DFT results

r²SCAN+rVV10 gives the reaction HCl(g) → HCl(surface, split or whole) on AlN(10-10), with one NH2 on each top Al and one H on each top N, after adsorbing 4.3 HCl per nm² (0.93 nm² cell) (remark: not checked against measurements) a mean reaction energy between zero coverage and this coverage of -1.56 eV and a coverage-averaged reaction energy, 2.2 nm⁻² → this coverage of -1.44 eV.
r²SCAN+rVV10//rev-vdW-DF2 gives the reaction SiHCl* → SiCl* + H* on Si-terminated HfSi(210) (axes b < c < a) (remark: not checked against measurements) a ΔE_rxn (species adsorbed separately) of 0.30 eV.
CCSD(T)//ωB97X-D3(BJ) predicts that the gas-phase ion-pair formation e⁻ + SnMe(vinyl) → Sn(vinyl)⁺ + CH3⁻ + e⁻ (remark: not checked against measurements) has a thermochemical onset at 0 K of 9.07 eV.
r²SCAN+rVV10 gives the reaction Si-N + NH3 → Si-NH2 + H-N of one molecule with one Si-N bond in Si-rich hydrogenated amorphous silicon nitride (a-SiN:H, 13 at.% H, Si52N56H16 supercell) (at one 1.71 Å bond picked as typical, with the attacked Si bonded to 1 H and 3 N, and the leaving N to 3 Si at angles of 115° and 118° to the bond, in the product) (remark: the glass is a bond-switching model; other bonds change too; the attacked bond doesn't fully break) an attacked-Si Bader charge of 3.02 e, an atoms-in-molecules (AIM) net charge of the leaving nitrogen of -1.99 e, a Bader effective charge of the N atom originating from the molecule of -1.69 e and a Bader charge on the transferred H atom of 0.42 e.